Computed values

compound; space group; case; expt.; theory; remark; result
BaBi3O4SeI; Pmn21, No. 31; -; -; DFT (r2SCAN); -; mean atomic volume 22.9 A^3/atom
Ba2Pd; I41/amd, No. 141; (101) surface; -; DFT (r2SCAN); -; specific surface energy 0.38 J m⁻²
MnBe2As2; P-3m1, No. 164; -; -; DFT (r2SCAN); -; "largest site-resolved magnetic moment 4.35 μB; saturation magnetization 0.00 T; Fermi-level spin polarization magnitude 0.00 %; energy gain of the FM state over the most stable alternative spin configuration -45.9 meV per magnetic atom"
Sr7Mn4O15; I4/mmm; -; -; r2SCAN+U; without scattering by spins; κ_l,avg (300 K, isotopically pure, BTE, r²SCAN+U) 6.36 W/m·K
LiCd2; P6222, No. 180; -; -; DFT (r2SCAN); -; "width of the photon-energy range with indefinite permittivity 0.00 eV; chroma 0.0; CIE 1976 lightness (L*) 93; CIELAB a* 0.00; colour coordinate b* 0.0; minimum ħω_p over polarizations 6.36 eV"
α-alumina; -; temperature: 300, bands: hse06, carriers: electrons, doping: 19; band gap 9.0 eV (sapphire, 300 K); derived from HSE06 and from r2SCAN's bands fitted to HSE06's (with spin-orbit coupling); -; theoretical E_g (with SOC) 8.10 eV
TlNbI3Br2Cl; P1, No. 1; -; -; r2SCAN, static, by perturbation theory; -; "largest static nonlinear optical coefficient d for parallel polarisations 77.70 pm/V; powder-averaged static SHG coefficient 39.48 pm/V"
SrPdO3; Pnma, No. 62; -; -; hybrid DFT (HSE06); -; theoretical smallest direct gap 1.29 eV